Calculated properties

According to r2SCAN+DMFT at 600 K with a fixed double counting, paramagnetic, Hf2TiC3 in P-3m1 has a paramagnetic DMFT band gap of 0.0 eV, a correlation-induced mass enhancement calculated with DMFT of 1.02, a coefficient of the T-linear electronic heat capacity per formula unit in DMFT of 1.8 mJ/(mol K²), a largest instantaneous local magnetic moment along one axis from DMFT of 1.45 Bohr magnetons and a maximum single-axis long-lived local moment of the paramagnetic phase from DMFT of 0.06 Bohr magnetons.
According to r2SCAN+DMFT at 600 K with a fixed double counting, paramagnetic, Fe4Ru3Pd in P-6m2 (double counting: fixed, kelvin: 600) has a paramagnetic DMFT band gap of 0.0 eV and a maximum single-axis long-lived local moment of the paramagnetic phase from DMFT of 1.45 Bohr magnetons.